First-principles data

Task: estimate the GGA-PBEsol result for YAuGe in P63mc (structure optimized with r2SCAN).
Answer: specific Sharvin conductance, (0001) plane 0.0521 ×10¹⁵ S/m², specific Sharvin conductance, (10-10) plane 0.0862 ×10¹⁵ S/m², specific Sharvin conductance, (11-20) plane 0.0874 ×10¹⁵ S/m² and specific Sharvin conductance, (10-11) plane 0.0804 ×10¹⁵ S/m²

Task: estimate the LAK result for YCoSi2 in Cmcm (crystal structure from r2SCAN, cell edges c, a, b in order of increasing length).
Answer: specific Sharvin conductance, (111) plane 0.683 ×10¹⁵ S/m²

Task: estimate the DLPNO-CCSD(T)/CBS//B3LYP-D4 plus ωB97M-V/SMD solvation result for the H3O⁺-promoted hydrolysis of the Si–N bond of the Si3N4 model cluster Si(OH)2F-NHSiH3 in water (3 extra explicit H2O, [etchant] = 1 M, associative pathway) (remark: this method missed its lab check).
Answer: product-complex free energy at 25 °C, referenced to the free reactants -30.5 kJ/mol

Q: What does ωB97M-V/C-PCM//B3LYP-D4 give for the aqueous cleavage of the Si-Ge bond of Si(OSiH3)(GeH3)2-GeH3 (a cluster model of SiGe under its native oxide) by water (competing associative path, not the lowest found, 3 extra explicit waters, pure water) (remark: this method missed its lab check; ωB97M-V's barriers for Ge and SiGe are far above those from measured etch rates)?
A: The largest free energy barrier at 25 °C measured from the reactants or any preceding minimum is 106.7 kJ/mol.

Q: What does r²SCAN give for an undercoordinated Ge site (one dangling bond, three bonds to Ge) near the interface of a nitrided GeO2 film with its Ge(001) substrate (0.9 Å into the Ge from interface 2, total charge 0, reaction: Ge• + H2 → Ge-H + H) (remark: one path at one site in one model; the released atom ends up bonded, not free; not checked against measurements)?
A: The activation barrier in the forward direction is 1.63 eV, the reverse barrier is 0.77 eV and the reaction energy is 0.85 eV.

Q: What does LAK + Boltzmann transport with a constant mean free path give for ScRhSi in Pnma (relaxed using the r2SCAN functional, b the shortest axis and c the longest) (remark: the same calculation in r2SCAN missed its lab check; the mean Hall coefficient's sign depends on the scattering that is assumed)?
A: The ordinary Hall coefficient R0 at 295 K in a weak field parallel to a (negative for electron-like carriers) is 2.27 ×10⁻¹⁰ m³/C, the ordinary low-field Hall coefficient RH for B ∥ b at 295 K (negative for electrons) is 1.38 ×10⁻¹⁰ m³/C, the normal Hall coefficient at 295 K in a weak magnetic field parallel to c (negative for n-type conduction) is -6.23 ×10⁻¹⁰ m³/C and the direction-averaged ordinary low-field Hall coefficient RH at 295 K (negative for electrons) is -0.859 ×10⁻¹⁰ m³/C.

Q: What does RPBE//rev-vdW-DF2 give for Mo(NH2)(HF)(ads) on β-Mo2N(001) (Mo/N-term.) (remark: the same calculation in rev-vdW-DF2 missed its lab check; some starts fell apart, so it may be short-lived)?
A: The E_form using solid Mo and HF, NH3 and H2 gases as references is 0.76 eV.

Task: estimate the r²SCAN+rVV10 result for the reaction WCl5 → WCl4* + Cl* on OH-terminated amorphous Al2O3 (7.2 OH nm⁻²) (supercell area of 1.11 nm²) (remark: one patch of a glass that a learned potential made; other bonds change too; the product is barely a minimum; the slab has a lower form).
Answer: final-state (FS) bond length of the new W–O bond 1.74 Å and final-state (FS) bond length of the new Cl–Al bond 2.29 Å

Task: estimate the r²SCAN+rVV10 result for an antiparallel bilayer of HfS2 with its upper layer shifted 5/12 of the cell's long diagonal from AbC CbA stacking (at +2% biaxial strain, sites lettered from the bottom, anions in capitals, AbC AcB is at 1/3) (remark: not checked against measurements).
Answer: total energy relative to the AbC AcB stacking 7.03 meV per unit cell, interlayer gap Δz between the interfacial atomic planes 3.143 Å and electrostatic potential jump from the vacuum below to the vacuum above 11.6 mV

Q: What does r²SCAN give for an O atom (bonded to 3 In; 3.81 Å from the defect) at an O vacancy (charge 0; the missing O was bonded to 2 In and 1 Ga; nearest metals Ga at 1.7 Å, In at 1.9 Å, In at 2.7 Å, In at 3.5 Å and In at 3.6 Å) in amorphous InGaZnO4 (remark: not checked against measurements; a learned potential made the glass; with the core hole its sign may differ)?
A: The initial-state chemical shift of the O 1s binding energy from its mean in the defect-free film is -0.55 eV and the change in the atom's initial-state O 1s binding energy on introducing the defect is -0.13 eV.

Q: What does r²SCAN give for off-center F on Ni's site in NiAl in Pm-3m (remark: not checked against measurements)?
A: The formation energy relative to the most stable F site in the extreme Ni-rich limit, where a native defect has zero formation energy is 0.00 eV, the formation energy relative to the most stable F site in the extreme Al-rich limit, where a native defect has zero formation energy is 0.00 eV and the formation energy relative to the most stable F site, at the midpoint of the chemical potential range is 0.00 eV.

Q: What does harmonic transition-state theory on rev-vdW-DF2 give for the reaction CH3C(CH2)CH2* + O* → CH3C(CH)CH2* + OH* on the Mo(321) surface (remark: this method missed its lab check on barriers)?
A: The 200 °C forward rate constant per site at unit coverages, log10(k/s⁻¹) is 0.3, the 300 °C forward rate constant per site at unit coverages, log10(k/s⁻¹) is 2.3, the 400 °C forward rate constant per site at unit coverages, log10(k/s⁻¹) is 3.8 and the log10 kb (s⁻¹ per site, unit coverages) at 300 °C is 6.4.

Task: estimate the ωB97M-V//ωB97X-D3(BJ) result for the dissociation of Mo(CO)(N2)⁺ into Mo(N2) and CO⁺ in the gas phase (remark: not checked against measurements; a ligand is only loosely held, with no true bond).
Answer: reaction energy for dissociation at 0 K 9.13 eV

Task: estimate the r²SCAN result for the perfect screw dislocation in BAs in F-43m (Burgers vector 1/2⟨110⟩, line along ⟨110⟩, core structure: shuffle set, in the middle of a six-membered ring, dipole array with cores 17 Å apart) (remark: not checked against measurements).
Answer: dislocation core energy with the core cutoff radius set to b 0.955 eV/Å, total dislocation energy per unit length, core plus elastic 1.738 eV/Å, prelogarithmic energy factor 0.751 eV/Å and excess volume per unit length of dislocation line 1.9 Å³/Å

Q: What does rev-vdW-DF2 give for decomposition of adsorbed Ru(CO)4 to adsorbed Ru(CO)3 and adsorbed CO on Ru(0001) with 3.9 preadsorbed H atoms per nm² (A = 1.02 nm²) (remark: this method missed its lab check on clean surfaces' barriers; the search may have missed a lower arrangement of the layer; an earlier saddle may be higher)?
A: The transition-state energy referenced to the vapour-phase reactant is -3.81 eV.

Q: What does HSE give for Zn on Si's site next to interstitial Li in diamond cubic Si in Fd-3m (in its lowest form at each charge)?
A: The ΔV_rel (q = -1, EF = EV) is 7.5 Å³, the relaxation volume at charge -1, Fermi level at the bottom of the conduction band is 10.3 Å³, the rate of change of the formation energy with equibiaxial tensile strain in (001), charge -1, Fermi level at the top of the valence band is -57 meV/%, the strain derivative of the defect formation energy for uniaxial stress along [110] (tensile strain positive), charge state -1, EF at the VBM, minimum over defect orientations is -33 meV/% and the max. dE_f/dε over orientations (uniaxial stress ∥ [110], tensile ε > 0, q = -1, EF = E_VBM) is -21 meV/%.

Task: estimate the RPBE result for the (334)[1-10] symmetric tilt grain boundary in C11b WSi2 (remark: not checked against measurements).
Answer: GB energy 1.893 J m⁻²

Q: What does HSE06 on r²SCAN geometries give for an O atom (bonded to 3 Ga; 2.50 Å from the defect) at an O vacancy holding one H (charge +1; as H on metal; the missing O was bonded to 3 Ga; nearest metals Ga at 1.8 Å, Ga at 2.0 Å, Ga at 2.3 Å, Ga at 3.3 Å and Zn at 3.4 Å) in amorphous gallium zinc oxide with an atomic Ga:Zn ratio of 2:1 (remark: such values missed their lab check; a learned potential made the glass)?
A: The nuclear quadrupole coupling constant C_Q of ¹⁷O is 5.67 MHz.

Q: What does r²SCAN give for an O atom (bonded to 1 In and 2 Ga at 1.81 to 2.22 Å) in amorphous indium gallium oxide with an atomic In:Ga ratio of 1:1 (melt-quench model no. 4, without defects) (remark: such values missed their lab check; a learned potential made the glass)?
A: The nuclear quadrupole coupling constant C_Q of ¹⁷O is 5.95 MHz and the EFG tensor asymmetry is 0.43.

Q: What does PBEsol on r²SCAN geometries give for the APB on (110) in ruthenium monosilicide in Pm-3m (1/2[1-11] translation, with the structure then moved off ideal parallel to the fault plane) (remark: the same calculation in r2SCAN missed its lab check)?
A: The planar fault energy is 337 mJ/m².

Task: estimate the LAK on r²SCAN geometries result for SnO2 (P42/mnm) with Sb on 6.25% of the Sn sites (1.7×10²¹ cm⁻³) (periodic array of neutral dopants, at the undoped r2SCAN lattice, no spin-orbit coupling) (remark: the same calculation in HSE06 missed its lab check).
Answer: EF − EV 3.495 eV, doping-induced increase in optical bandgap 1.542 eV, optical effective mass of electrons m*_opt 0.451 m₀ and unscreened plasma frequency 2.29 eV

Task: estimate the RPBE result for diffusion of the Mo self-interstitial along the coincidence interface of tetragonal MoSi2(110) with Si-terminated 3C-SiC(111) (4:9 surface unit cells, twist angle 0.1°, in-plane strain in SiC of -2% and -2.3%) (remark: the same calculation in r2SCAN missed its lab check; an idealized interface; the defect's lowest form includes an antisite, and might come apart).
Answer: E_segr vs the same defect in bulk MoSi2 (<0 = bound) -4.90 eV

Task: estimate the r²SCAN-D4//ωB97X-D3(BJ) result for gaseous ZrF4(NH3) (name: amminetetrafluorozirconium) (remark: not checked against measurements; the ion is at best metastable; a dipole-bound anion wouldn't show in this basis).
Answer: adiabatic electron affinity Eea 0.02 eV

Q: What does ωB97X-D3(BJ) give for gaseous SnH2Br⁻ (singlet, anion of: bromodihydridotin)?
A: The central atom–ligand distance d(Sn–H) is 1.785 Å, the r(Sn-Br) is 2.662 Å, the smallest Br–Sn–H valence angle is 93 deg, the θ_max(Br–Sn–H) is 94 deg and the angle H-Sn-H is 92 deg.